Computed values

Task: estimate the r2SCAN result for interstitial N at the coincidence interface of Al-terminated θ-CuAl2(001) with Ta-terminated WC-type TaN(0001) (one solute atom per 1.08 nm², matched at 3:15 surface cells, rotated by 15°, TaN strained by 0.1% and -3.7%) (remark: not checked against measurements; an idealized interface, with no sites tried inside the TaN; the host has moments that may be an artifact; the conductor would break within itself first; the fracture surfaces are metastable).
Answer: ΔEFS of an interstitial solute, bulk CuAl₂ site to TaN fracture surface (negative if bound) -1.34 eV

Q: What does r²SCAN on HSE06 geometries give for Y on Hf's site next to a vacancy of O in HfO2 [Pca21] (charge +2, spin 1/2, on the O site with 3 Hf at a mean 2.10 Å, about C1 symmetry, nucleus: O with 3 Hf at 2.05 to 2.33 Å and 1 O at 2.30 Å, 2.3 Å from the atom with the most spin) (remark: the electron may be partly the host's own; in a test radical the isotropic part was over 25% off the all-electron value)?
A: The isotropic hyperfine interaction with the oxygen-17 nucleus is -60.7 MHz and the axial component of the ¹⁷O hyperfine tensor, (A∥ − A_iso)/2 is -58.5 MHz.

Task: estimate the r²SCAN-D4//ωB97X-D3(BJ) result for the exit-channel complex of the gas-phase reaction Cu(acac)2 + SiH₂I₂ → Cu(acac)I + SiH₂IOC(CH₃)(CHC(CH₃)(O)) (doublet; acac: acetylacetonate) (remark: not checked against measurements).
Answer: relative enthalpy ΔH at 298 K (isolated reactants taken as zero) -71.0 kJ mol⁻¹

Task: estimate the r²SCAN on HSE06 geometries result for Cr at the Ti position in antiferrodistortive strontium titanate (charge 0, spin 1, about C1 symmetry, nucleus: O with 1 Cr at 1.81 Å, 1 Ti at 2.12 Å and 2 Sr at 2.63 to 2.67 Å, 1.81 Å from the atom with the most spin) (remark: some of the distortion may be the host's own).
Answer: spin density integrated over the atom's Voronoi cell -0.005 electrons

Q: What does HSE06 give for a complex of Ga at the Hf position and Ga at the Hf position in HZO (HfZrO₄) [Pc] (polar orthorhombic phase, Hf and Zr in alternate (001) planes, charge -1, spin 1/2, about C1 symmetry, nucleus: Hf with 7 O at 2.04 to 2.31 Å, 3.6 Å from the atom with the most spin) (remark: this charge is never the stable one; the isotropic part lacks core polarization)?
A: The ¹⁷⁷Hf A-tensor eigenvalue of smallest magnitude is -6.14 MHz, the hafnium-177 hyperfine interaction tensor eigenvalue with the middle absolute value is -7.87 MHz and the largest-magnitude principal value of the ¹⁷⁷Hf hyperfine tensor is -7.92 MHz.

Q: What does ωB97M-V/SMD//B3LYP-D4 give for Hf–O bond cleavage in Hf(OH)₃-OHf(OH)₃ (a cluster model of HfO₂) by HF in aqueous solution (1 further explicit water, etchant at 1 mol/L, a path on which the metal first binds the new group) (remark: this method missed its lab check; the change with temperature is unreliable; the metal has fewer neighbors than in many solids, so may react far more easily than its film; the metal may hold too few waters; ωB97M-V's barriers on metals are below measured ones; forms with a further bridge, which can be much lower, were left out)?
A: The Gibbs free energy barrier at 80 °C (largest rise from the reactants or any preceding minimum) is 69.3 kJ mol⁻¹ and the log10 of the reaction rate per bond in 1/s from the Eyring equation at 80 °C with 1 M etchant is 2.6.

Q: What does LAK on r²SCAN geometries give for an In atom (bonded to 6 O; 3.53 Å from the defect) at an O vacancy (charge 0; the missing O was bonded to 2 In and 1 Ga; nearest metals Ga at 1.6 Å, In at 1.8 Å, In at 2.5 Å, In at 3.3 Å and In at 3.5 Å) in amorphous indium gallium zinc oxide with an atomic ratio of In:Ga:Zn = 4:1:1 (remark: such values missed their lab check, which had only other elements; a learned potential made the glass)?
A: The ¹¹⁵In C_Q is 60 MHz.

Task: estimate the r2SCAN result for titanium dioxide (TiO₂) [I4₁/amd] (anatase structure, in tension along [001], other stresses relaxed) (remark: past the first instability in r2SCAN).
Answer: separation of the titanium–oxygen neighbours most extended by the load at 17.5% applied tensile strain 2.190 Å, separation of the titanium–oxygen neighbours most extended by the load at 20% applied tensile strain 2.231 Å, separation of the titanium–oxygen neighbours most extended by the load at 22.5% applied tensile strain 2.276 Å and separation of the titanium–oxygen neighbours most extended by the load at 25% applied tensile strain 2.324 Å

Q: What does ωB97M(2) with measured sublimation enthalpies and rev-vdW-DF2's formation energy of the solid give for the reaction 5 TiCpCl3(g) + 31/4 Si3H8(g) → Ti5Si3(s) + 5 cyclo[CH(SiH3)CHCHCHCH](g) + 15/2 SiCl2(g) + 8 H2(g) + 31/4 SiH4(g) (remark: the same calculation in ωB97M-V missed its lab check)?
A: The reaction enthalpy ΔH at T = 298 K is 12.60 eV.

Task: estimate the PBEsol result for polar orthorhombic (Pca21) HfO2 with uncompensated vacancies on 1.56% of the O sites ((001) film at 0% biaxial strain, Hf32O63 cell, uniform polarization reversal with the polar and spacer layers swapping roles) (remark: not checked against measurements).
Answer: energy of the switched state referenced to the as-built state, dopants staying on the same sites 7.7 meV per formula unit and spontaneous polarization Ps (half the switched charge along c) 54.9 μC/cm²

Task: estimate the PBEsol on HSE06 geometries result for Mg on Si's site next to vanadium (V, which isn't a vacancy) on Si's site in 4H-SiC [P63mc] (4H polytype, charge -2, spin 1/2, on the quasi-cubic site of Si and the quasi-cubic site of Si, about C1 symmetry, nucleus: V with 4 C at 1.85 to 2.01 Å, part of the defect and with the most spin) (remark: transition-metal guests' couplings missed their lab check; the orbital term is left out, and may be large).
Answer: Fermi contact contribution to the ⁵¹V hyperfine coupling -61.1 MHz and ⁵¹V anisotropic hyperfine coupling constant b (A∥ = A_iso + 2b) -79.7 MHz

Task: estimate the r²SCAN on HSE06 geometries result for Au on Si's site next to In on Si's site in diamond cubic Si [Fd-3m] (charge +1, spin 1/2, about Cs symmetry, nucleus: In with 3 Si at 2.54 to 2.55 Å and 1 Au at 2.73 Å, part of the defect, 4.03 Å from the atom with the most spin) (remark: the isotropic part lacks core polarization; in a test radical the isotropic part was over 25% off the all-electron value).
Answer: Fermi contact hyperfine parameter a of ¹¹⁵In -63.2 MHz and b(¹¹⁵In) (A∥ = a + 2b) 12.5 MHz

Q: What does r²SCAN ΔSCF on r²SCAN+rVV10 geometries give for an N atom (in C7H17HfN2O2; bonded to 2 C and Hf; one of 2 alike) of the adsorbed product of the step O-Hf(NEtMe)3* + HCOOH → O-Hf(NEtMe)2(O2CH)* + HNEtMe (earlier: Hf(NEtMe)4 binds at O-H and loses NEtMe as HNEtMe) on OH-terminated α-cristobalite SiO₂(101) bearing 4.9 single Si–OH groups per square nanometer (coverage 0.61 per nm²) (remark: its lab check passed, but had no case like this; the product may have lower forms)?
A: The N 1s BE (vs. E_vac of the adsorbate-free surface, one-point calibration to experiment) is 403.29 eV.

Q: What does PBEsol ΔSCF on r²SCAN+rVV10 geometries give for a C atom (bonded to 2 H, N and C; one of 4 alike) of intact adsorbed Hf(NEtMe)4 on bare MgO(100) (coverage 0.71 per nm²) (remark: its lab check passed, but had no case like this)?
A: The C 1s BE (vs. E_vac of the adsorbate-free surface, one-point calibration to experiment) is 290.10 eV.

Task: estimate the r2SCAN result for an O atom (neighbours Ga at 1.85 Å (which has 4 O), Ga at 1.87 Å (4 O), In at 2.28 Å (6 O); 2.34 Å from the defect) at an O vacancy holding one H (charge +1; as H on metal; the missing O was bonded to 1 In and 2 Ga; nearest metals Ga at 1.9 Å, In at 2.3 Å, Ga at 2.5 Å, Ga at 2.8 Å and Ga at 3.5 Å) in a-In-Ga-O (cation ratio In:Ga = 1:2) (remark: not checked against measurements; a learned potential made the glass; without the cell's charged background, about 0.2 eV higher per unit of positive charge; with the core hole its sign may differ).
Answer: initial-state O 1s binding energy relative to the average for oxygen in the defect-free film 0.08 eV and ΔEB(O 1s, initial state) with respect to the same site in the defect-free cell 0.62 eV

Q: What does r2SCAN give for an O atom (bonded to 3 Ga; 3.77 Å from the defect) at an O vacancy holding one H (charge +1; as H on metal; the missing O was bonded to 3 Ga; nearest metals Ga at 1.9 Å, Ga at 2.2 Å, Ga at 2.5 Å, Ga at 3.4 Å and Ga at 3.4 Å) in a-In-Ga-O (cation ratio In:Ga = 1:5) (remark: such values missed their lab check; a learned potential made the glass; includes a lasting rearrangement of the glass)?
A: The nuclear quadrupole coupling constant C_Q of ¹⁷O is 5.39 MHz and the asymmetry parameter η of the electric field gradient tensor is 0.53.

Q: What does r²SCAN+rVV10 give for a Cl atom (in CH3AlCl; bonded to Al, and to Zr of the surface; accepting an H bond from O) of the adsorbed product of the step O-H* + AlMe2Cl → O-AlMeCl* + CH4 on surface-hydroxylated m-ZrO₂(001) (7.5 OH_br/nm²) (coverage 0.93 per nm²) (remark: the product may have lower forms)?
A: The d(Cl–Al) is 2.38 Å, the bond length between adsorbate Cl and surface Zr is 2.71 Å, the H···acceptor distance of the hydrogen bond accepted from O is 2.34 Å and the height z (z = 0 at the top heavy atom of the adsorbate-free surface) is 1.2 Å.

Q: What does LC-ωPBE-D3(BJ)/SMD//B3LYP-D4 give for Ge–Ge bond scission in Ge(OH)₃-GeH₃ (Ge cluster model) by aqueous OH⁻ in the presence of N(CH₃)₄⁺ (3 further explicit waters, etchant at 1 mol/L, its parts already together, associative path) (remark: this method missed its lab check; ωB97M-V's barriers for Ge and SiGe are far above those from measured etch rates)?
A: The Gibbs free energy barrier at 25 °C (largest rise from the reactants or any preceding minimum) is 78.1 kJ mol⁻¹ and the log₁₀(k_TST/s⁻¹) per bond (25 °C, [preassociated etchant] = 1 M) is -0.9.

Q: What does r2SCAN give for a Zn atom (bonded to 4 O; 3.62 Å from the defect) at an O vacancy with one H 2.2 Å away (charge -1; as H on metal; the missing O was bonded to 2 In and 1 Zn; the metals nearest to the vacant site are Zn at 1.7 Å, In at 1.7 Å, In at 1.9 Å, Zn at 3.1 Å and Zn at 3.5 Å) in a-In-Zn-O (cation ratio In:Zn = 1:1) (remark: not checked against measurements; a learned potential made the glass; it may ionize in a larger cell; metals trap two of the electrons, and in HSE06 such forms are almost never as stable as charge +1; without the cell's charged background, about 0.2 eV higher per unit of positive charge; with the core hole its sign may differ)?
A: The initial-state Zn 1s binding energy relative to the average for zinc in the defect-free film is 0.26 eV and the ΔEB(Zn 1s, initial state) with respect to the same site in the defect-free cell is 0.08 eV.

Task: estimate the ωB97X-D3(BJ) result for the gas-phase reaction MoO2Br2 + Si(NH2)(OSiH3)3 → MoO2(NH2)Br + SiBr(OSiH3)3 (second reactant: a molecular model of an amino group on oxide; surface modeled: silicon oxynitride).
Answer: reaction entropy change ΔS at 298 K and a pressure of 1 bar -3.0 J/(mol K)

Q: What does ωB97M-V/SMD//B3LYP-D4 give for the Si-N cleavage reaction in silicon nitride wet etching by aqueous H₂PO₄⁻ (model cluster Si(NH₂)(OH)₂-NH₂) (3 further explicit waters, etchant at 1 mol/L, associative path) (remark: this method missed its lab check)?
A: The ΔEel(separated reactants → reactant complex) is -55.2 kJ mol⁻¹, the ΔE‡_el (separated reactants → TS1, Si-O bond formation) is -37.0 kJ mol⁻¹, the electronic energy of INT1 (adduct) relative to the isolated reactants is -48.9 kJ mol⁻¹, the electronic energy of the hydrogen-transfer transition state (TS2) referenced to the infinitely separated reactants is -39.4 kJ mol⁻¹, the ΔEel(separated reactants → adduct IM2) is -107.6 kJ mol⁻¹ and the electronic energy ΔE of the third TS (rupture of the Si–N bond) measured from the isolated reactants is -76.6 kJ mol⁻¹.

Task: estimate the r²SCAN+rVV10 result for the reaction AlMe3 → AlMe2* + Me* (dissociative adsorption) on bare Ag(111) (1.15 nm² cell).
Answer: Bader net atomic charge on the reacting Al atom, transition state 2.00 e and Bader net atomic charge on the reacting C atom, transition state -0.25 e

Q: What does RPBE give for an isolated P adatom on Ni(100)?
A: The distance to the closest Ni atom at the transition state for the easiest surface hop is 2.09 Å, the elevation above the unadsorbed surface's outermost atom at the activated state of the easiest hop is 1.64 Å, the Bader charge at the saddle point for the most favorable hop is -0.12 e and the unsigned Hirshfeld spin moment of the adatom in the transition state for the easiest hop is 0.01 μB.

Task: estimate the r²SCAN on HSE06 geometries result for a complex of F at the O position and H at an interstitial site in α-quartz germanium dioxide [P3₁21] (charge +1, spin 1/2, about C1 symmetry, nucleus: O with 2 Ge at 1.75 to 1.76 Å, 1.76 Å from the atom with the most spin) (remark: this charge is never the stable one).
Answer: ¹⁷O quadrupole coupling constant -6.50 MHz and spin density integrated over the atom's Voronoi cell 0.110 electrons